Computed values

[r2SCAN+rVV10] LiHTeO4 in Pc: theoretical density = 4.48 g/cm^3, energy above the convex hull of competing phases = 34 meV per atom, cohesive energy = 3.90 eV per atom